With LDA, we obtain for substitutional P on the Sb site (P_Sb) (site 2 of 3) in Sb3Te2S (#164) (1/18 substitution) (remark: doubtful: the k-points may have missed a band edge, or a crossing of bands) a calculated E_LUMO − E_HOMO of 0.169 eV. When undoped TlSbSe2 (monoclinic, P21) is measured, the band gap is 0.82 eV (single crystal). With PBEsol, we obtain for a neutral Se monovacancy (V_Se) (site 3 of 4) in TlSbSe2 (#1) (supercell of 32 atoms) a calculated width of the largest electronic gap close to E_F of 0.425 eV and a calculated E_LUMO − E_HOMO of 0.425 eV. Calculations on a neutral Se vacancy (6-fold site) in Sn3Se4 (R-3m) (28-atom cell, Se-rich) with r²SCAN+rVV10 yield an energy of formation of 1.3 eV. With HSE06, we obtain for the (11-20) facet of EuAuAs (#194) (4.4 Å thick film) an ionization potential (IP) of 4.2 eV. Calculations on substitutional O on the F site (O_F) in rutile MgF2 (x_O = 6.25%) with r2SCAN yield a net spin magnetic moment per cell of 1 Bohr magnetons and a maximum atom-resolved spin moment of 0.804 Bohr magnetons. Calculations on a neutral In monovacancy (V_In) in Y6In2CO (#225) (supercell of 30 atoms) with HSE06 yield a density of states within about 0.4 eV of the Fermi energy of 0.563 states/eV per atom. Calculations on ordered AgAl0.25In0.25Ga0.5S2 (#12) with r2SCAN (remark: doubtful) yield an effective mass of electrons of 0.38 mₑ. With SevenNet-l3i5 (machine-learned potential), we obtain for the (11-20) facet of La3ZnN (#167) (10.6 Å thick film) a surface formation energy of 0.4 J/m^2.